We ran HSE on the (010) surface of Mg3Ga2Al [Ibam] (21.3 Å film) (remark: doubtful) and found that its workfunction is 3.62 eV.
We ran BEEF-vdW on Zn3Cd5Hg2Se2Te8 [Pm] (remark: doubtful: it includes the strain energy of another functional's geometry) and found that its ΔEf is -0.35 eV atom⁻¹.